DFT results

- BaSnF₆ in R3̄, No. 148, F self-interstitial, Δμ at the growth limit of lowest defect ΔHf: r2SCAN with HSE06 band edges E_form (EF at midgap) 1.35 eV
- TbHo₃S₆ in P2₁/m, No. 11, Ho-site vacancy, Wyckoff site 2e at 0.16, 0.25, 0.58, growth conditions giving the lowest defect formation energy: r2SCAN with HSE06 band edges E_form (EF at midgap) 2.12 eV
- 3R-MoSeS in R3m, No. 160, Se self-interstitial, Δμ at the growth limit of lowest defect ΔHf: r2SCAN+rVV10 with HSE06 band edges E_form (EF at midgap) 3.55 eV
- Na₃AgO₂ in Ibam, No. 72, Na-site vacancy, 8g position, fractional coordinates 0, 0.26, 0.25, growth environment where the defect forms most readily: r2SCAN with HSE06 band edges (remark: further charges may be stable) E_form (EF at midgap) 0.25 eV